An In atom (bonded to 5 O; to 6 O without the defect; 2.52 Å from the defect) at an O vacancy (charge 0; the missing O was bonded to 3 In and 1 Ga; nearest metals In at 2.0 Å, Ga at 2.0 Å, In at 2.2 Å, In at 2.5 Å and Zn at 3.5 Å) in low-density a-InGaZnO4 (ρ = 4.75 g/cm³) was studied in r2SCAN meta-GGA (remark: such values missed their lab check, which had only other elements; a learned potential made the glass), where its C_Q (e²qQ/h) of ¹¹⁵In equals 122 MHz and its quadrupolar asymmetry parameter η_Q equals 0.80.

Within r2SCAN with semicore states, an In atom (bonded to 6 O at 2.08 to 2.32 Å) in amorphous In-Ga-Zn-O (In:Ga:Zn = 3:1:2) (non-defective cell, melt-quench realization 4) (remark: such values missed their lab check, which had only other elements; a learned potential made the glass) is found to have a C_Q (e²qQ/h) of ¹¹⁵In of -156 MHz.

Within HSE06 on r2SCAN geometries, an In atom (bonded to 5 O; 3.14 Å from the defect) at an O vacancy holding one H (charge +1; as H on metal; the missing O was bonded to 1 In and 3 Zn; nearest metals In at 1.9 Å, Zn at 2.0 Å, Zn at 2.0 Å, Zn at 2.3 Å and Zn at 3.4 Å) in amorphous In-Zn oxide (In:Zn = 1:3) (remark: such values missed their lab check, which had only other elements; a learned potential made the glass; includes a lasting rearrangement of the glass) is found to have a C_Q (e²qQ/h) of ¹¹⁵In of 313 MHz.

Within LAK on r2SCAN geometries, an In atom (neighbours O at 2.13, 2.15, 2.16 and 2.17 Å; H at 1.82 Å; nearest metal In at 3.17 Å; 1.82 Å from the defect) at an O vacancy holding one H (charge -1; as H on metal; the missing O was bonded to 3 In; nearest metals In at 2.1 Å, In at 2.2 Å, In at 2.3 Å, In at 2.6 Å and In at 3.6 Å) in amorphous In-Ga-Zn-O (In:Ga:Zn = 10:1:1) (remark: such values missed their lab check, which had only other elements; a learned potential made the glass; it may ionize in a larger cell; metals trap two of the electrons, and in HSE06 such forms are almost never as stable as charge +1) is found to have a C_Q (e²qQ/h) of ¹¹⁵In of 297 MHz and a quadrupolar asymmetry parameter η_Q of 0.13.